r2SCAN meta-GGA run on monoclinic K3Na2RhF9 in C2/m, no. 12 finished: main component Vzz of the EFG tensor at Na = -0.181 ×10²¹ V/m², sodium electric field gradient (EFG) asymmetry parameter = 0.77, Na quadrupolar coupling magnitude = 0.454 MHz, max. NQR freq. (Na) = 0.248 MHz, main component Vzz of the EFG tensor at Rh = -25.8 ×10²¹ V/m², rhodium electric field gradient (EFG) asymmetry parameter = 0.01
HSE06 hybrid DFT run on orthorhombic BaCa2MgSe4 in Cmcm, no. 63 finished: theoretical band gap = 2.75 eV
r2SCAN meta-GGA run on EuAl in Pmmn finished: (ρλ)_max (worst transport axis) = 55.4 ×10⁻¹⁶ Ω m², transport spin polarization = 4 %
r²SCAN shifted to the HSE06 gap + SOC run on hexagonal bismuth tellurobromide in P63mc, no. 186 finished: long-wavelength refractive index = 3.44, electronic contribution to the dielectric constant = 11.8, refractive index at 589 nm = 3.66, Δn(λ → ∞) = 0.590, birefringence Δn at 589 nm = 0.247, direct optical absorption onset E_onset at 1 μm⁻¹ = 0.80 eV
r2SCAN meta-GGA run on tetragonal Y5AuSe4 in I4/m, no. 87 finished: g(EF) = 0.27 per eV per atom
r²SCAN+U run on triclinic MgMn6(PO4)6 in P1, no. 1 finished: cell volume per atom = 12.8 A^3/atom
r²SCAN+U+rVV10 run on monoclinic ordered NiI1.5Cl0.5 in C2/m, no. 12 finished: cell volume per atom = 28.5 A^3/atom
r2SCAN meta-GGA run on Ti2PdPtCu2Al2 in P-4m2 finished: closest Cu–Al contact distance = 2.64 Å, closest Pd–Al contact distance = 2.64 Å, closest Ti–Cu contact distance = 2.64 Å, closest Ti–Pt contact distance = 2.64 Å
r²SCAN+rVV10 shifted to the HSE06 gap run on tetragonal Cs2AuCl5 in I4mm, no. 107 finished: theoretical excess of the optical onset over the energy gap = 0.35 eV, direct optical absorption onset E_onset at 10 μm⁻¹ = 2.06 eV, direct-transition absorption coefficient α(589 nm) = 34 per μm, ideal solar cell efficiency η (thickness L = 0.5 μm, direct absorption) = 14.7 %
r²SCAN+rVV10 run on monoclinic BaPdPtBi2 in P21/m, no. 11 finished: average volume of barium atoms by Bader partitioning = 26.7 Å^3, average volume of palladium atoms by Bader partitioning = 22.7 Å^3, average volume of platinum atoms by Bader partitioning = 27.2 Å^3, average volume of bismuth atoms by Bader partitioning = 26.7 Å^3
r2SCAN meta-GGA run on hexagonal HoCo3Cu2 in P6/mmm, no. 191 finished: cell volume per atom = 13.9 A^3/atom
r2SCAN meta-GGA run on Rh2CoGa in P4/mmm finished: bulk modulus = 216 GPa
HSE06 hybrid DFT run on triclinic PdCrF6 in P-1, no. 2 finished: theoretical Eg^dir = 2.30 eV
r²SCAN+rVV10 shifted to the HSE06 gap run on triclinic C30H44P2PtS2 in P-1, no. 2 finished: principal refractive index at 589 nm (24° from b) = 1.69, refractive index at 47° from [001] at a wavelength of 589 nm = 1.80, principal refractive index at 589 nm (36° from a) = 2.23
r2SCAN meta-GGA run on LaAu2InAl in P4/nmm finished: Drude plasma energy ħΩ_p = 5.05 eV, Fermi velocity vF (rms) = 6.27 ×10⁵ m/s, electrical resistivity times electron MFP = 13.0 ×10⁻¹⁶ Ω m², ωp,min = 4.39 eV, largest principal plasma frequency = 5.35 eV, ρ0λ along the best axis = 11.4 ×10⁻¹⁶ Ω m²
r2SCAN meta-GGA run on monoclinic La2C2Bi in C2/c, no. 15 finished: average volume of lanthanum atoms by Bader partitioning = 23.3 Å^3, average volume of carbon atoms by Bader partitioning = 16.5 Å^3, average volume of bismuth atoms by Bader partitioning = 45.5 Å^3